First-principles data

hybrid DFT (HSE06) predicts that Au4Cu4Ru (space group I4/mmm) has a DOS within ~0.2 eV of E_F of 0.376 states/eV per atom, a spin polarization near the Fermi level of -47.75 % and a maximum site-projected spin moment of 1.939 Bohr magnetons. WC predicts that PdCaP (space group P6_3/mmc) (biaxial ε_∥ = +2%, (10-10) plane) has a DOS within ~0.2 eV of E_F of 0.598 states/eV per atom.